formula  space group  case  measured  method  remark  result
tetragonal BaPbSr2Hf4O12  I4/mmm  +0.5% (001) biaxial strain  -  r2SCAN meta-GGA  doubtful  harmonic average of the effective mass of holes over crystal directions 1.412 m_0
Sc5In2N7  R-3m  -  -  PW91  -  harmonic average of the effective mass of holes over crystal directions 0.407 m_0
monoclinic PbGe3Si2N8  Pm  -  -  DFT (PBE)  doubtful  harmonic average of the effective mass of holes over crystal directions 2.542 m_0
trigonal yttrium lutetium oxide YLuO3  P3m1  -2% (0001) biaxial strain  -  DFT (PBE)  -  harmonic average of the effective mass of holes over crystal directions 0.897 m_0; strain energy per atom 10.19 meV atom⁻¹; mean in-plane stress (negative in compression) -6.014 GPa
monoclinic tantalum vanadium oxide TaVO5  Pm  pressure: 4.5 GPa  -  DFT (PBE)  -  harmonic average of the effective mass of holes over crystal directions 1.878 m_0
tetragonal BePb4SSe4  I4mm  -  -  rev-vdW-DF2  -  harmonic average of the effective mass of holes over crystal directions 0.388 m_0
cadmium(II) iodide (CdI2)  -  ultrathin sheet  -  DFT (PBE)  -  harmonic average of the effective mass of holes over crystal directions 0.757 m_0
rhombohedral strontium magnesium platinum oxide Sr3MgPtO6  R-3c  uniaxial [1-100] strain of +1.6%  -  revPBE  doubtful: the differences between the cells may be largely numerical noise or rounding  harmonic average of the effective mass of holes over crystal directions 1.759 m_0
trigonal selenium (Se)  P3_121  uniaxial [11-20] strain of -1%  unstrained Se (trigonal, P3121): hole mass 1.4 m_e (density-of-states)  PBE+D3(BJ)  -  harmonic average of the effective mass of holes over crystal directions 0.231 m_0; strain energy per atom 0.207 meV atom⁻¹; uniaxial stress (+ tensile, − compressive) -0.244 GPa
trigonal ordered AlTe0.25Se0.5S0.25  P3m1  uniaxial [1-100] strain of +0.8%  -  PBE+D3(BJ)  -  harmonic average of the effective mass of holes over crystal directions 0.309 m_0; strain energy per atom 0.410 meV atom⁻¹; uniaxial stress (+ tensile, − compressive) 0.671 GPa
CaZnO2  P-4m2  -  -  DFT (PBE)  doubtful  harmonic average of the effective mass of holes over crystal directions 2.801 m_0
hexagonal germanium monoselenide (GeSe)  P6_3mc  pressure: 2 GPa  -  GLLB-SC  -  harmonic average of the effective mass of holes over crystal directions 0.305 m_0
rhombohedral ordered InAl0.5Ga0.5O3  R3  -  -  mBJ  -  harmonic average of the effective mass of holes over crystal directions 2.173 m_0
theta-aluminum oxide  -  -1.6% (001) biaxial strain  -  DFT (PBEsol)  -  harmonic average of the effective mass of holes over crystal directions 4.214 m_0; strain energy per atom 5.746 meV atom⁻¹; mean in-plane stress (negative in compression) -5.915 GPa
Janus SnSSe  -  uniaxial [11-20] strain of +1.2%  -  PBE+D3  doubtful  harmonic average of the effective mass of holes over crystal directions 1.066 m_0
Pb2SeTe  P4/mmm  +1.5% uniaxial strain along [110]  -  r2SCAN meta-GGA  -  harmonic average of the effective mass of holes over crystal directions 0.118 m_0; strain energy per atom 2.458 meV atom⁻¹; uniaxial stress (+ tensile, − compressive) 1.614 GPa